First-principles data

r2SCAN predicts that Ba5Pt2Zn5 (C2/m) has a Drude plasma frequency of 2.72 eV, a root-mean-square Fermi velocity of 3.62 ×10⁵ m/s, an interconnect figure of merit ρλ of 26.2 ×10⁻¹⁶ Ω m², a lowest plasma frequency ωp of 2.46 eV, a ħω_p (max) of 2.85 eV and a ρλ along the most favorable axis of 23.6 ×10⁻¹⁶ Ω m².

r2SCAN gives KCl2F8 (I422) a Drude plasma frequency of 0.12 eV, a root-mean-square Fermi velocity of 0.08 ×10⁵ m/s, an interconnect figure of merit ρλ of 273 ×10⁻¹⁶ Ω m², a lowest plasma frequency ωp of 0.11 eV, a ħω_p (max) of 0.15 eV and a ρλ along the most favorable axis of 197 ×10⁻¹⁶ Ω m².

r2SCAN gives Ba3Au2 (R-3c) a Drude plasma frequency of 1.99 eV, a root-mean-square Fermi velocity of 3.28 ×10⁵ m/s, an interconnect figure of merit ρλ of 42.9 ×10⁻¹⁶ Ω m², a lowest plasma frequency ωp of 1.84 eV, a ħω_p (max) of 2.27 eV and a ρλ along the most favorable axis of 34.8 ×10⁻¹⁶ Ω m².

r2SCAN predicts that Sr3Pd4Al7 (C2/m) has a Drude plasma frequency of 3.58 eV, a root-mean-square Fermi velocity of 4.99 ×10⁵ m/s, an interconnect figure of merit ρλ of 21.2 ×10⁻¹⁶ Ω m², a lowest plasma frequency ωp of 2.75 eV, a ħω_p (max) of 4.28 eV and a ρλ along the most favorable axis of 15.3 ×10⁻¹⁶ Ω m².

r2SCAN predicts that MoMn4Zn (F-43m) has a Drude plasma frequency of 2.60 eV, a root-mean-square Fermi velocity of 2.13 ×10⁵ m/s and an interconnect figure of merit ρλ of 17.0 ×10⁻¹⁶ Ω m².

r2SCAN gives AgAu2Zn (Immm) a Drude plasma frequency of 8.07 eV, a root-mean-square Fermi velocity of 12.0 ×10⁵ m/s, an interconnect figure of merit ρλ of 9.47 ×10⁻¹⁶ Ω m², a lowest plasma frequency ωp of 7.76 eV, a ħω_p (max) of 8.51 eV and a ρλ along the most favorable axis of 8.79 ×10⁻¹⁶ Ω m².

r2SCAN predicts that Hf2Nb4C3S3 (C2/c) has a Drude plasma frequency of 3.31 eV, a root-mean-square Fermi velocity of 4.54 ×10⁵ m/s, an interconnect figure of merit ρλ of 21.3 ×10⁻¹⁶ Ω m², a lowest plasma frequency ωp of 2.07 eV, a ħω_p (max) of 3.85 eV and a ρλ along the most favorable axis of 16.5 ×10⁻¹⁶ Ω m².

r2SCAN predicts that Y2MgAl3 (P63/mmc) has a Drude plasma frequency of 3.46 eV, a root-mean-square Fermi velocity of 3.77 ×10⁵ m/s, an interconnect figure of merit ρλ of 17.1 ×10⁻¹⁶ Ω m², a lowest plasma frequency ωp of 3.17 eV, a ħω_p (max) of 3.59 eV and a ρλ along the most favorable axis of 16.6 ×10⁻¹⁶ Ω m².